r2SCAN meta-GGA run on Pt2Sn5 (R-3m, rhombohedral) finished: CIE 1976 lightness = 86, CIE 1976 a* coordinate = -2, CIELAB b* = 0.00, CIELAB chroma C* = 2